Calculated properties

HSE gives CrNi2 (Cmcm) a theoretical band gap of 0.00 eV. GW (G0W0 from r2SCAN) gives trigonal Be2CaAs2 (#164) a theoretical band gap of 1.58 eV. r2SCAN+D3(BJ) predicts that tetragonal PGaO2S (#99) has a theoretical band gap of 0.66 eV. r²SCAN predicts that Mo2CuRh (P4/mmm) (on the lattice of Mo2IrRh) has a theoretical band gap of 0.00 eV. HSEsol predicts that orthorhombic CdHg3Se2Te2 (#25) (same cell size and shape as Hg3ZnSe2Te2) has a theoretical band gap of 0.18 eV. GGA-PBEsol predicts that tetragonal Mg4Ca2Eu3Ba3 (#139) (remark: not the ground state) has a theoretical band gap of 0.00 eV. HSE predicts that tetragonal InHCl (#139) (pressurized to 2 GPa) has a theoretical band gap of 3.26 eV. BEEF-vdW gives zinc-blende HgSe (F-43m) a theoretical band gap of 0.00 eV. Measurements on it find a band gap of 0.0 eV (zero-gap material).